{"formula": "TlAgScCl6", "sg": "C2", "xc": "r2SCAN+rVV10", "NN Sc–Cl separation [Å]": 2.42, "NN Ag–Cl separation [Å]": 2.47, "NN Tl–Cl separation [Å]": 3.08}